DFT results

Q: What does PET-MAD-S 1.6 (machine-learned potential) give for Mo₂W₃Ta₂ (R-3m)?
A: The formation enthalpy is -0.11 eV per atom.

Q: What does r2SCAN meta-GGA give for Rh₂Cu₂WNb (Imm2)?
A: The formation enthalpy is 0.05 eV per atom.

Q: What does N12 give for Hf₃S₄SeTe (P3m1) (remark: doubtful: it includes the strain energy of another functional's geometry)?
A: The formation enthalpy is -1.31 eV per atom.

Task: estimate the r2SCAN meta-GGA result for Pb₄CdSeTe₄ (Imm2).
Answer: formation enthalpy -0.52 eV per atom

Task: estimate the r2SCAN+rVV10 result for HfTi2N (Cmmm) (remark: doubtful: it includes the strain energy of another functional's geometry).
Answer: formation enthalpy -1.18 eV per atom

Q: What does RPA@r2SCAN give for HfPtSe2Te2 (P-3m1)?
A: The formation enthalpy is -0.64 eV per atom.

Task: estimate the rSCAN result for Ni₃CoSiGe (P-6m2).
Answer: formation enthalpy -0.26 eV per atom

Q: What does DFT (PBEsol) give for Ba3SiO (Imma)?
A: The formation enthalpy is -1.30 eV per atom.

Q: What does optPBE-vdW give for MoHfS₂Te₂ (P-6m2)?
A: The formation enthalpy is -0.65 eV per atom.

Task: estimate the HSE06 hybrid DFT result for MnMo₂Ti (F-43m) (remark: doubtful: it includes the strain energy of another functional's geometry).
Answer: formation enthalpy 0.36 eV per atom

Q: What does vdW-DF2 give for HfSnSe₄ (P-42c) (remark: doubtful: it includes the strain energy of another functional's geometry)?
A: The formation enthalpy is -0.62 eV per atom.

Q: What does HSE06 hybrid DFT give for TiGe₃ (Cmcm) (remark: doubtful: it includes the strain energy of another functional's geometry)?
A: The formation enthalpy is -0.20 eV per atom.

Task: estimate the r2SCAN+D3(BJ) result for PtTiO₄ (Cmmm).
Answer: formation enthalpy -2.00 eV per atom

Q: What does vdW-DF3-opt1 give for PtCaGe₂ (R-3m)?
A: The formation enthalpy is -0.71 eV per atom.

Q: What does BEEF-vdW give for Zn₄Ag₅ (I4/mmm) (remark: doubtful: it includes the strain energy of another functional's geometry)?
A: The formation enthalpy is 0.02 eV per atom.

Q: What does DFT (PBEsol) give for Bi₄CaSrBa₂Li₄ (C2/m)?
A: The formation enthalpy is -0.87 eV per atom.

Task: estimate the r2SCAN meta-GGA result for NbRb₃O₈ (I-42m).
Answer: formation enthalpy -1.53 eV per atom

Q: What does PBEsol+D3 give for C8H14O6S2 (P-1)?
A: The formation enthalpy is -0.55 eV per atom.

Task: estimate the MACE-MPA-0 (machine-learned potential) result for Sc₄SiTe₃ (Pm-3m).
Answer: formation enthalpy -1.00 eV per atom

Task: estimate the HSE06+D3(BJ) result for XeF3 (P21/c) (remark: doubtful: it includes the strain energy of another functional's geometry).
Answer: formation enthalpy -0.57 eV per atom

Q: What does r2SCAN meta-GGA give for Ni₂ZrMgSb₂ (R3m)?
A: The formation enthalpy is -0.68 eV per atom.

Task: estimate the DFT (PBEsol) result for Mg₄RbP₃ (R-3m).
Answer: formation enthalpy -0.63 eV per atom

Q: What does SevenNet-0 (machine-learned potential) give for Al₄CuCo₂ (R-3m)?
A: The formation enthalpy is -0.46 eV per atom.

Q: What does DFT (PBEsol) give for NiIn5 (P4/mmm)?
A: The formation enthalpy is 0.00 eV per atom.